Relaxed structures from a DFT study of gaseous SbMe2Ph; name: dimethyl(phenyl)antimony

They can include metastable forms and fragments. An ion may have rearranged or come apart. Learned potentials proposed many of the starting structures.

The neutral form of SbMe2Ph (8 C, 11 H and 1 Sb atoms, singlet), relaxed in ωB97X-D3(BJ):
20
pbc="F F F"
Sb 0.752 -1.764 0.776
C -1.137 -1.875 1.775
H -1.041 -2.498 2.677
H -1.884 -2.331 1.11
H -1.481 -0.873 2.068
C 1.647 -0.484 2.239
H 2.601 -0.093 1.858
H 1.843 -1.055 3.159
H 0.983 0.359 2.476
C -0.456 0.956 -0.15
C -0.804 1.954 -1.061
C -0.499 1.801 -2.417
C 0.154 0.649 -2.854
C 0.501 -0.348 -1.937
C 0.2 -0.207 -0.576
H -0.702 1.093 0.908
H -1.316 2.857 -0.714
H -0.772 2.583 -3.132
H 0.396 0.524 -3.914
H 1.013 -1.249 -2.291

The cation of SbMe2Ph (8 C, 11 H and 1 Sb atoms, charge +1, doublet), relaxed in ωB97X-D3(BJ):
20
pbc="F F F"
Sb 0.355 -1.655 0.564
C -0.812 -1.72 2.314
H -0.462 -2.545 2.948
H -1.867 -1.872 2.053
H -0.682 -0.757 2.832
C 2.376 -1.445 1.109
H 3.008 -1.456 0.211
H 2.657 -2.275 1.772
H 2.477 -0.483 1.634
C -1.536 0.443 -0.493
C -1.9 1.574 -1.22
C -0.949 2.234 -2.007
C 0.369 1.77 -2.074
C 0.746 0.64 -1.351
C -0.205 -0.007 -0.544
H -2.285 -0.071 0.117
H -2.928 1.941 -1.178
H -1.241 3.118 -2.58
H 1.103 2.289 -2.695
H 1.777 0.279 -1.413

The neutral form of SbMePh (7 C, 8 H and 1 Sb atoms, doublet), relaxed in ωB97X-D3(BJ):
16
pbc="F F F"
Sb 1.068 0.015 -2.338
C 2.129 1.733 -1.62
H 2.743 1.472 -0.745
H 2.789 2.106 -2.416
H 1.427 2.533 -1.34
C 0.07 0.426 0.598
C -0.688 0.121 1.73
C -1.56 -0.97 1.72
C -1.67 -1.757 0.571
C -0.912 -1.45 -0.56
C -0.031 -0.355 -0.565
H 0.745 1.285 0.628
H -0.597 0.74 2.628
H -2.153 -1.208 2.608
H -2.351 -2.614 0.556
H -1.01 -2.076 -1.454

The cation of SbMePh (7 C, 8 H and 1 Sb atoms, charge +1, singlet), relaxed in ωB97X-D3(BJ):
16
pbc="F F F"
Sb 1.059 0.492 -2.185
C 1.353 2.464 -1.509
H 1.973 2.453 -0.598
H 1.85 3.059 -2.286
H 0.379 2.918 -1.263
C -0.142 0.428 0.645
C -0.772 -0.206 1.705
C -1.127 -1.56 1.599
C -0.856 -2.29 0.437
C -0.223 -1.664 -0.631
C 0.141 -0.295 -0.541
H 0.131 1.482 0.735
H -0.994 0.346 2.622
H -1.625 -2.052 2.44
H -1.139 -3.343 0.37
H -0.01 -2.234 -1.541

The anion of SbMePh (7 C, 8 H and 1 Sb atoms, charge -1, singlet), relaxed in ωB97X-D3(BJ):
16
pbc="F F F"
Sb 1.097 -0.008 -2.381
C 2.14 1.743 -1.595
H 2.761 1.498 -0.718
H 2.806 2.117 -2.391
H 1.443 2.554 -1.325
C 0.065 0.408 0.576
C -0.694 0.121 1.715
C -1.577 -0.963 1.733
C -1.682 -1.756 0.58
C -0.922 -1.463 -0.552
C -0.023 -0.373 -0.597
H 0.746 1.264 0.601
H -0.593 0.756 2.603
H -2.172 -1.189 2.624
H -2.367 -2.612 0.566
H -1.027 -2.1 -1.439
